Calculated properties

| Compound | System | Theory | Remark | E_form per atom (vs. bulk metal) [eV] |
|---|---|---|---|---|
| supported Pd6 cluster on low-cristobalite SiO2(101) covered with OSiMe3 at 2.4 groups/nm² and OH at 2.4 groups/nm² | lowest-energy structure found, unreacted with the surface | r2SCAN+rVV10 | this method missed its lab check; may include a change of the surface itself; an atom lies within the surface; this method wrongly makes the bulk metal magnetic | 1.83 |